1. Mo-Co-Pt compound MoCo4Pt (F-43m), V_Pt^× defect, 24-atom cell, from the pure elements: r²SCAN (remark: doubtful) formation energy 3.14 eV
2. cadmium oxide (CdO) (P63/mmc), (10-11)-oriented surface, 8.2 Å film: sX-LDA (remark: doubtful: this k-mesh is coarse for a metal) electron affinity 5.65 eV
3. Ca3Ag2Ge4 (calcium silver germanide) (C2/m), (010)-oriented surface, 4.4 Å film: HSE06 work function 3.49 eV
4. Ba-Mg compound BaMg3 (P63/mmc): HSE06 density of states within about 0.2 eV of the Fermi level 0.845 states/eV per atom
5. HgZn4S3Se2 (Imm2): PET-MAD-S 1.6+D3(BJ) (machine-learned potential) formation energy -0.81 eV per atom
6. Al5N3As2 (C2): HSE06 volume 14.2 Å³ per atom
7. SnPt2S4Se2 (P3m1), Sb substituting for Sn, 1 in 4: MGGAC theoretical gap between filled and empty levels 0.000 eV
8. La-Rh-Co-Ga compound LaRh2CoGa4 (R-3m), (11-20)-oriented surface, 10.4 Å film: HSE06 theoretical band gap 0.00 eV
9. ZrSn3Se8 (P2/m), sheet, 1 layer: SOGGA (remark: doubtful: it includes the strain energy of another functional's geometry) formation energy -0.54 eV per atom
10. Ag-Cu-Al compound AgCu2Al2 (P4/mbm), (101)-oriented surface, 10.3 Å film: PBEsol theoretical band gap 0.00 eV
11. LaTlI (lanthanum thallium iodide), Sc_La defect in a sheet, 1 in 8: r2SCAN+D3(BJ) (remark: doubtful: it includes the strain energy of another functional's geometry) substitution energy 1.38 eV
12. NbV2B6 (niobium vanadium boride) (R-3m): r²SCAN density of states within about 0.4 eV of the Fermi level 0.419 states/eV per atom, energy of mixing from VB2 and NbB2 in the P6/mmm structure 35.66 meV/atom
13. Al7As4Sb3 (Cm): HSE06 lattice constant a 29.78 Å, lattice constant b 4.166 Å, lattice constant c 5.876 Å
14. VMoTaO6 (P-421m), (100) surface, 4.8 Å film: HSE06 electron affinity 4.33 eV
15. hexagonal perovskite Ba5Nb4O15, Sb_Nb defect (3-fold site), 1 in 4: SCAN (remark: doubtful: it includes the strain energy of another functional's geometry) substitution energy 5.84 eV
16. Cr5Ge3C (P63/mcm), Mo_Cr defect (8-fold site), 1 in 20: SevenNet-l3i5 (machine-learned potential) substitution energy -0.03 eV